DFT results

As1 C1 Ti3 (space group Cmcm) was studied in r2SCAN, from the optical spectrum, where its free-carrier plasma frequency ω$_p$ equals 3.05 eV.

InAl2N3 (space group Cmc21) was studied in r2SCAN+rVV10, where its CBM effective mass equals 0.28 m_e.

Mg2CdMoO6 (space group R3) (gap: HSE06, wavelength: 589, thickness: 500) was studied in r2SCAN with independent particles and HSE06's gap, where its ε$_∞$ (IPA) equals 5.01.

SrTlIn3 (space group I-4m2) was studied in r2SCAN meta-GGA, where its mean atomic volume equals 30.1 Å^3/atom.

K2MgPdF6 (space group C2/m) was studied in the Bethe-Salpeter equation (on r2SCAN's bands), where its E$_b$^BSE (lowest singlet exciton) equals 4.638 eV, its splitting between the lowest singlet and the first non-dark singlet equals 3603 meV and its E(S$_1$) − E(T$_1$) equals 598.3 meV.

Within r2SCAN+rVV10, RbAuBr3 (space group C2/m) is found to have a ΔH$_f$ of -0.96 eV atom⁻¹.

Within r2SCAN+rVV10, Chevrel-phase LaMo$_6$Se$_8$ is found to have a mean atomic volume of 20.9 Å^3/atom.

lanthanum copper bromide (La$_2$Cu$_2$Br) (space group P$\bar{6}$m2) was studied in r2SCAN+rVV10, where its ΔH$_f$ equals -0.77 eV atom⁻¹.

iridium diphosphide (IrP$_2$) (space group P2$_1$/c) was studied in r2SCAN meta-GGA, where its ΔH$_f$ equals -0.83 eV atom⁻¹.

As4 Fe1 Ga4 Se1 (space group Cm) was studied in HSE06 hybrid DFT, where its computed band gap equals 1.29 eV.

PbSbO2Cl (space group Cmcm) was studied in HSE06 hybrid DFT, where its computed minimum vertical gap between the valence and conduction bands equals 2.84 eV, its volumetric mass density equals 6.91 g/cm^3 and its E$_{hull}$ (compound itself excluded from the hull) equals -29 meV per atom. As measured, it has a density of 7.02 g/cm³ (nadorite, single crystal, measured specific gravity).

Within r2SCAN+rVV10, bismuth aluminum telluride (BiAlTe) (space group R$\bar{3}$m) is found to have a mean atomic volume of 34.3 Å^3/atom.